Computed values

Formula  Space group  Method  Result
Lu3YMg2B4  P-3m1  r2SCAN meta-GGA  highest vibration at Γ, without the longitudinal shift 727 cm⁻¹; lowest optical vibration 20 cm⁻¹; frequency of Y in step with its own copies 67 cm⁻¹
LiRh2Si2  I4/mmm  r2SCAN meta-GGA  highest vibration at Γ, without the longitudinal shift 487 cm⁻¹; lowest optical vibration 177 cm⁻¹; root-mean-square frequency of the vibrations 272 cm⁻¹
RbK2AsO4  I-42m  r2SCAN meta-GGA  highest vibration at Γ, without the longitudinal shift 790 cm⁻¹; strongest Raman line between 700 and 1400 cm⁻¹ 790 cm⁻¹; scattering efficiency of the strongest Raman line between 700 and 1400 cm⁻¹ 72.2 10⁻⁹ per cm and steradian; scattering efficiency of all the Raman lines between 700 and 1400 cm⁻¹, longitudinal ones aside 88.7 10⁻⁹ per cm and steradian; share of the strongest Raman line between 700 and 1400 cm⁻¹ in the spectrum's area 58 %
NaCaP  P4/nmm  r2SCAN+rVV10  highest vibration at Γ, without the longitudinal shift 258 cm⁻¹; frequency of the strongest Raman line 237 cm⁻¹; scattering efficiency of the strongest Raman line above 50 cm⁻¹ 279.3 10⁻⁹ per cm and steradian; scattering efficiency of all the Raman lines above 50 cm⁻¹, longitudinal ones aside 1106.3 10⁻⁹ per cm and steradian; share of the strongest Raman line in the area of all above 50 cm⁻¹, longitudinal ones aside 25 %